Simulation summary

the gas-phase reaction Mo(nPr)Cl5 → MoCl5 + nPr was studied in PBE0-D3(BJ), where its Mo-L bond length in the reactant (L = leaving ligand, bound through C) equals 2.209 Å, its Wiberg-Mayer bond order to the leaving group (total) equals 0.75, its k_rel (relaxed force constant) of the bond undergoing dissociation equals 135 N/m, its total Bader charge of the departing ligand in the reactant complex equals 0.11 e and its De (frozen fragment geometries) equals 179 kJ/mol.
Within PBEsol ΔSCF on r2SCAN+rVV10 geometries, a Mo atom (in ClMoO2; bonded to 2 O and Cl, and to W of the surface) of the adsorbed product of the step MoO2Cl2 → MoO2Cl* + Cl* on W(110) (clean surface) (coverage 0.88 × 10¹⁴ cm⁻²) (remark: not checked against measurements; the product may have lower forms; less sure for a transition metal in a compound) is found to have a binding-energy shift ΔEB of the Mo 3d5/2 level from that of Mo bound to 2 O and 2 Cl in gaseous MoO2Cl2 after addition of the adsorbate-free surface's work function φ of -5.79 eV.